Calculated properties

## FeAl₀.₂₃₃Si₀.₇₆₇ (Pm-3m), random mixed crystal
r2SCAN meta-GGA results
enthalpy of mixing: -41.9 meV per atom
ΔH_mix/[x(1 − x)]: -0.468 eV per shared site
net spin magnetic moment per atom: 0.00 μ_B/atom
D_calc: 6.70 g/cm3
relative volume deviation from Vegard's law: -3.0 %